compound & system & theory & remark & quadrupole coupling C_Q of ⁶⁷Zn [MHz] \\
\hline
amorphous InGaZnO$_4$ quenched at 3 K/ps & Zn atom (bonded to 4 O; 3.83 Å from the defect) at an O vacancy holding one H (charge -1; as H on metal; the missing O was bonded to 2 Ga and 1 Zn; nearest metals Ga at 1.6 Å, Zn at 1.7 Å, Ga at 2.1 Å, Ga at 3.1 Å and Zn at 3.5 Å) & HSE06 on r2SCAN geometries & such values missed their lab check; a learned potential made the glass; it may ionize in a larger cell; metals trap two of the electrons, and in HSE06 such forms are almost never as stable as charge +1 & 36.6 \\